r2SCAN+D3(BJ)-ATM predicts that F substituting for O in cubic SrTiO3 (Pm-3m) (1 in 24) (remark: doubtful) has a substitution energy of -0.5 eV.

SCAN gives S at the P position in Ga4As3P (P-43m) (1 in 4) (remark: doubtful: it includes the strain energy of another functional's geometry) a substitution energy of 0.6 eV.

DFT-PBEsol predicts that Ga at the Zn position (site 1 of 2) in 4H-zinc sulfide (P63mc) (1 in 16) has a substitution energy of 1.6 eV.

DFT-PBE predicts that Sr at the Ba position in Ba2TiNbO6 (P4/mmm) (1 in 6) has a substitution energy of -0.1 eV.

optB88-vdW predicts that Bi substituting for Sn (next to 1 Ge and 3 Si) in Sn2GeSi (R3m) (1 in 14) (remark: doubtful: it includes the strain energy of another functional's geometry) has a substitution energy of 0.6 eV.

SCAN predicts that As substituting for Si (next to 3 C) in Si3C (R3m) (1 in 21) (remark: doubtful: it includes the strain energy of another functional's geometry) has a substitution energy of 1.1 eV.

rVV10 gives Br substituting for O in montroydite (HgO) (Pnma) (1 in 16) a substitution energy of 1.1 eV.

PET-MAD-S 1.6 (machine-learned potential) gives Te substituting for As (next to 4 Ga) in InGa2As3 (Cm) (under +0.8% of biaxial strain in the (10-10) plane ({211} on the underlying cubic axes), 1 in 12) a substitution energy of 0.2 eV.

SCAN gives Al at the Mg position in MgGa3 (P63/mmc) (1 in 6) (remark: doubtful: it includes the strain energy of another functional's geometry) a substitution energy of 0.8 eV.

DFT-PBE gives P substituting for As (site 1 of 4) in NbMo3As4 (Pm) (under -1% of biaxial strain in the (001) plane (on the ordered crystal's own axes), 1 in 16) (remark: doubtful: it includes the strain energy of another functional's geometry) a substitution energy of -0.8 eV.

DFT (r2SCAN) predicts that Hf at the Zr position in Zr4H7O (P-43m) (1 in 8) (remark: doubtful: it includes the strain energy of another functional's geometry) has a substitution energy of 0.2 eV.

DFT-PBE gives P at the S position (next to 3 W) in NbWS4 (P-6m2) (1 in 16) (remark: doubtful: it includes the strain energy of another functional's geometry) a substitution energy of 1.7 eV.